First-principles data

Task: estimate the RPBE ΔSCF on r²SCAN+rVV10 geometries result for a Mo atom (in F4Mo; bonded to 4 F, and to Al of the surface) of reacted MoF6 (split into F4Mo (on Al) and 2 × F (on Al)) on clean Al(111) (adsorbed at a surface density of 0.91 × 10¹⁴ per cm²) (remark: not checked against measurements; other products may be lower; less sure for a transition metal in a compound).
Answer: Mo 3d5/2 BE shift from Mo with 6 bonded F neighbors in MoF₆ vapor (WF of the adsorbate-free surface added) -10.54 eV

Task: estimate the RPBE ΔSCF on r²SCAN+rVV10 geometries result for a Mo atom (bonded to 4 N, and to O and Ru of the surface) of intact adsorbed Mo(NtBu)2(NMe2)2 on Ru(0001) surface with a 1/4 ML p(2×2) oxygen adlayer in hcp hollow sites (adsorbed at a surface density of 0.57 × 10¹⁴ per cm²) (remark: not checked against measurements; less sure for a transition metal in a compound).
Answer: core-level Mo 3d5/2 binding-energy shift (relative to Mo bonded to 4 N in gaseous Mo(NtBu)2(NMe2)2, after adding the adsorbate-free surface's work function) -0.62 eV